Crystal, Space group, Theory, Hyperbolic window width [eV], Average interband dielectric loss factor ε″ over the 800–2500 nm band
monoclinic InSn4Bi, "C2/m, monoclinic", r2SCAN meta-GGA, 0.00, 95